[DFT (PBEsol)] LiSbS (P2_1/m, #11): atomic volume = 22.6 Å³/atom
[DFT (PBEsol)] Ni6Mn5Fe (C2/m, #12) (remark: doubtful): atomic volume = 10.7 Å³/atom
[MACE-MPA-0+D3(BJ) (machine-learned potential)] K2PtI2Br2 (Cmmm, #65): atomic volume = 36.3 Å³/atom
[rev-vdW-DF2] Pb2CdO2Cl2 (C2/m, #12): atomic volume = 21.9 Å³/atom
[DFT (PBEsol)] HfB (Cmcm, #63): atomic volume = 12.7 Å³/atom
[DFT (PBEsol)] ScNbFeSi2 (C2/m, #12): atomic volume = 14.9 Å³/atom
[SevenNet-l3i5 (machine-learned potential)] BaSr3Sn2O8 (Cm, #8): atomic volume = 15.9 Å³/atom
[r2SCAN meta-GGA] Ca2SnTe3 (Immm, #71): atomic volume = 32.7 Å³/atom
[HSE06+D3] Ag2Se3STa2O14 (Pm): atomic volume = 14.3 Å³/atom
[r2SCAN meta-GGA] TiAgIn (P6_3/mmc, #194): atomic volume = 18.6 Å³/atom
[PET-OMat-S (machine-learned potential)] Cr2Co3Ni3S8 (F222, #22): atomic volume = 17.3 Å³/atom
[rVV10] ordered Nb2Se0.25S0.75 (I4mm, #107): atomic volume = 18.5 Å³/atom
[r2SCAN meta-GGA] LiCu8 (C2/m, #12): atomic volume = 11.5 Å³/atom
[DFT (PBEsol)] TiMo2CrC4 (Pmm2, #25): atomic volume = 9.7 Å³/atom
[r2SCAN meta-GGA] Ta2RuNi5 (Cmmm, #65): atomic volume = 12.5 Å³/atom
[r2SCAN meta-GGA] Ca2MnV2O8 (C2/m, #12): atomic volume = 11.7 Å³/atom
[rVV10] Zr2TiTe6 (C2/m, #12): atomic volume = 30.3 Å³/atom
[HSE06 hybrid DFT] Rb3LuF6 (C2/m, #12): atomic volume = 21.2 Å³/atom
[PET-MAD-S 1.6 (machine-learned potential)] Al2Se2S (P1): atomic volume = 24.2 Å³/atom
[PET-OMat-S (machine-learned potential)] SnSi7C2 (Cm): atomic volume = 17.5 Å³/atom
[SevenNet-l3i5 (machine-learned potential)] SrAu2SnS4 (I222, #23): atomic volume = 27.3 Å³/atom
[r2SCAN meta-GGA] In3Ga5Al2As2Sb8 (Pm): atomic volume = 29.6 Å³/atom
[HSE06 hybrid DFT] Mg3WO6 (P2_1/c, #14): atomic volume = 10.2 Å³/atom
[r2SCAN meta-GGA] Zr5Ag (P4/mmm, #123): atomic volume = 22.2 Å³/atom